Simulation summary

Zn2LiNaK2Se4 [C222, orthorhombic] by r2SCAN → formation energy per atom -1.2 eV atom⁻¹
RuHfN2 [Pmma, orthorhombic] by r2SCAN (remark: doubtful: two programs disagree under PBEsol) → formation energy per atom -0.7 eV atom⁻¹
In2AuAg5 [I4/mmm, tetragonal] by OFR2 (remark: doubtful: it includes the strain energy of another functional's geometry) → formation energy per atom -0.1 eV atom⁻¹
Ta2GeSi3 [P4/nmm, tetragonal] by PET-OMAD-S (machine-learned potential) → formation energy per atom -0.4 eV atom⁻¹
AuRb2Cs2I2Br [Cmmm, orthorhombic] by WC → formation energy per atom -1.5 eV atom⁻¹
InNbTi [I4mm, tetragonal] by PBEsol → formation energy per atom -0.1 eV atom⁻¹
Ta3C2As [P6_3/mmc, hexagonal] by HSE06 → formation energy per atom -0.7 eV atom⁻¹
ZnSr2BaTe4 [P2/m, monoclinic] by r2SCAN → formation energy per atom -1.5 eV atom⁻¹
AlTiW2 [P4_2/mmc, tetragonal] by HSE06 (remark: doubtful: it includes the strain energy of another functional's geometry) → formation energy per atom -0.1 eV atom⁻¹
beta-tin nitride [P6_3/m, hexagonal] by PBEsol (remark: doubtful: two programs disagree under PBEsol) → formation energy per atom 0.2 eV atom⁻¹
Cu2Ni3Co [P2/m, monoclinic] by HSE06 (remark: doubtful) → formation energy per atom 0.0 eV atom⁻¹
CdAsP [C2, monoclinic] by PBEsol → formation energy per atom -0.1 eV atom⁻¹
ZnC2N2S2 [C2/m, monoclinic] by PET-OMat-S (machine-learned potential) (remark: doubtful: it includes the strain energy of another functional's geometry) → formation energy per atom 0.0 eV atom⁻¹
NiPdZrSi2 [I-4m2, tetragonal] by SevenNet-0 (machine-learned potential) → formation energy per atom -0.8 eV atom⁻¹
chalcopyrite CuBSe2 by HSE06 → formation energy per atom -0.2 eV atom⁻¹
CaLaPdCu [F-43m] by r2SCAN → formation energy per atom -0.4 eV atom⁻¹